DFT results

formula  system  functional  remark  segregation energy from substitutional solution in the RuAl bulk (negative when the solute is bound) [eV]
substitutional Sn at the Ru site of the Σ5 (310)[001] symmetric tilt grain boundary in CsCl-type RuAl  solute swapped for a Ru atom 3.2 Å from the plane of the boundary, one per 0.84 nm² of boundary area  r2SCAN  not checked against measurements  0.68